HfTaSeTeS₂ (Pm, No. 6) by BEEF-vdW (remark: doubtful: it includes the strain energy of another functional's geometry) → mixing energy relative to HfTaSeTe₃ and HfTaSeS₃ in the Pm structure 18.41 meV per atom